First-principles data

Crystal; Space group; Case; Functional; Surface formation energy [J m-2]
rhombohedral antimony; R-3m; (0001)-oriented surface, thickness t = 7.4 Å; PET-MAD-S 1.6 (machine-learned potential); 0.18